compound; space group; functional; V/N [Å³/atom]
FeOF; Cmcm; r2SCAN+U; 12
KLiMg2Bi2; P4/nmm; HSEsol; 29
Al2SiCN2; R3m; DFT (r2SCAN); 10
Nb5Au7; P-6m2; DFT (r2SCAN); 17
Sm2NiIrO6 double perovskite; -; hybrid DFT (HSE06); 12
Cu2PdBr6; P-3; DFT (r2SCAN); 27
ScPtSi; Pnma; DFT-PBE; 17
Tl2PdI4Br2; Pc; r2SCAN+rVV10; 34